DFT results

crystal & space group & theory & crystallographic density Dx [g cm⁻³] & decomposition energy ΔEd (compound minus competing phases) [meV/atom] & cohesive energy of the solid [eV atom⁻¹] & electronic DOS g(EF) [per eV per atom] \\
\hline
Cr₂Se₂Cl & Pnma & DFT-r2SCAN & 4.74 & 23 & 3.64 & 0.10 \\